First-principles data

melt-quenched amorphous InGaZnO4 (quench rate 3 K/ps), O atom (bonded to 2 In and 1 Ga; 2.93 Å from the defect) at interstitial H (charge -1; as H on metal; nearest metals Ga at 1.7 Å, Zn at 1.9 Å, Ga at 2.4 Å, Ga at 2.6 Å and Ga at 3.2 Å); r2SCAN (remark: such values missed their lab check; a learned potential made the glass; usually not the lowest form at this charge); NQCC C_Q for ¹⁷O 4.93 MHz; asymmetry ηQ of the quadrupole coupling tensor 0.56